First-principles data

compound, space group, theory, calculated E_g [eV]
ordered Zr0.75Ti0.25N, #166, DFT-LDA, 0.0